Compound & Space group & Case & Theory & Remark & Result \\
\hline
BN & F-43m & Si on B's site next to interstitial H, charge +1, spin 1/2, about C3v symmetry, nucleus: B with 4 N at 1.53 to 1.60 Å and 1 H at 1.60 Å, 1.6 Å from the atom with the most spin, mean of 3 alike & HSE & this charge is never the stable one & C$_{Q}$(¹¹B) -0.59 MHz; EFG asymmetry parameter η 0.44; site spin magnetisation (Voronoi-cell integration) 0.002 electrons; N$_{s}$↑ − N$_{s}$↓ in the atom's PAW sphere 0.002 electrons; PAW-sphere p spin population of the atom -0.008 electrons \\
wurtzite AlN & P63mc & Sc on Al's site next to a vacancy of N, charge -1, spin 1, about Cs symmetry, nucleus: Al with 3 N at 1.91 to 1.93 Å, 2.82 Å from the atom with the most spin & r²SCAN on HSE06 geometries & - & ²⁷Al nuclear quadrupole coupling constant (NQCC) 3.70 MHz; site spin magnetisation (Voronoi-cell integration) 0.246 electrons \\
CH$_{3}$CH$_{2}$OH(ads) → CH$_{3}$CHOH(ads) + H(ads) on Mo(110) at a PhEt precoverage of 1.7 nm⁻² & - & 1.75 nm² cell, PhEt: ethylbenzene & harmonic transition-state theory on r²SCAN+rVV10//rev-vdW-DF2 & the same calculation in rev-vdW-DF2 missed its lab check on clean surfaces' barriers; the search may have missed a lower arrangement of the layer & log10 of the forward rate constant in s⁻¹ at 200 °C 6.6; log10 of the forward rate constant in s⁻¹ at 300 °C 7.5; log10 of the forward rate constant in s⁻¹ at 400 °C 8.2; log10 of the reverse rate constant in s⁻¹ at 300 °C, per site at unit coverages 2.7 \\
Ta$_{2}$O$_{5}$ with an amorphous structure & - & reaction Ta-O + H2S → Ta-SH + H-O of one molecule with one Ta-O bond, site selected for a low-lying product state, Ta–O distance 1.94 Å, first shell of 6 O for the attacked Ta and 2 Ta for the leaving O, Ta–O–Ta = 133° & transition-state theory on r²SCAN+rVV10 & not checked against measurements; a learned potential made the glass; other bonds change too; the search is unsure in glasses with a metal; the attacked bond doesn't fully break; a higher saddle may lie on the way; no tunnelling or back reaction & log10 of the number of reactions per bond per second at 400 °C when equilibrated with the gas at 1 bar -23.6; log10 of the number of reactions per bond per second at 900 °C when equilibrated with the gas at 1 bar -11.6 \\